Calculated properties

DFT (r2SCAN) run on triclinic CaSi2O5, at 300 K finished: lattice thermal conductivity (κl) along [100] = 4.8 W m-1 K-1, κL,b = 8.8 W m-1 K-1, lattice part of the thermal conductivity along c = 6.7 W m-1 K-1